At the HSE level, MnAc2O5 [Pnma, orthorhombic] shows a computed least direct gap of 4.02 eV.
At the HSE level, PbZrO4 [I41/a] shows a computed least direct gap of 2.97 eV.
According to HSE, calcium carbide-III [C2/m, monoclinic] has a computed least direct gap of 4.11 eV.
According to HSE, AlGaMgTe4 [I-4, tetragonal] has a computed least direct gap of 2.49 eV.